{"compound": "K₄MnO₄", "space_group": "P1̄, No. 2", "method": "r2SCAN+U", "effective hole mass along a direction 10 degrees from the crystallographic b axis [mₑ]": 4.0, "hole effective mass mh* at 14° from the (100) normal [mₑ]": 23}